DFT results

SCAN predicts that ordered Ca₃Sn₀.₅Si₀.₅O [P4/mmm] (remark: doubtful: it includes the strain energy of another functional's geometry) has an enthalpy of mixing ΔH_mix from the Pm3̄m end members Ca₃SnO and Ca₃SiO of 3.197 meV/atom.